First-principles data

With r²SCAN+DMFT at 600 K with a fixed double counting, paramagnetic, we obtain for Mn2Nb (I4/mmm) (double counting: fixed, bands: r2scan, kelvin: 600) a paramagnetic DMFT band gap of 0.0 eV and a largest single-axis instantaneous local moment from dynamical mean-field theory of 2.59 Bohr magnetons.

Calculations on Ni3Mo2Si (P63/mmc) with DFT-r2SCAN yield a G of 145 GPa and a tensile modulus of 367 GPa.

Calculations on Sr3Y2P4 (Pnma) with DFT-r2SCAN yield a magnetic moment of 0.00 Bohr magnetons per atom.

Calculations on Ni2P2O7 (P-31m) with r²SCAN+U yield a G of 62.3 GPa.

With DFT-r2SCAN, we obtain for SnNi9 (P-3m1) a formation enthalpy of 0.00 eV per atom.

Calculations on the InPt6Hf (110) surface (Fm-3m) with DFT-r2SCAN yield a surface energy σ of 2.03 J m⁻².

Calculations on AlInCo2O6 (P212121) with r²SCAN+U yield a D_calc of 6.32 g cm⁻³ and a decomposition energy (negative if stable) of 59 meV atom⁻¹.

Calculations on La3SrSbSe4 (C2/c) with DFT-r2SCAN yield a D_calc of 5.70 g cm⁻³ and a cohesive energy of 4.97 eV per atom.